Computed values

- GeSi₉ (R3m), +2% axial strain in the [11̄00] direction: DFT-PBE computed smallest valence-to-conduction band gap at the same k-point 1.105 eV
- Pb2SeTe (R-3m), +0.5% biaxial strain in the (0001) plane: DFT-PBE εzz (z normal to the (0001) plane) -0.504 %